First-principles data

Compound & Symmetry & Functional & Result \\
\hline
tetragonal AsFe₈ & #139 & r2SCAN & formation enthalpy 0.00 eV per atom \\
monoclinic CrO₅PV & #15 & r2SCAN+U & theoretical bandgap energy 1.00 eV \\